Calculated properties

Hf2NbFe (P4/mmm) by r2SCAN => reflectance (λ = 450 nm) 48 %, reflectance (λ = 550 nm) 55 %, reflectance (λ = 633 nm) 60 %, reflectance (λ = 650 nm) 61 %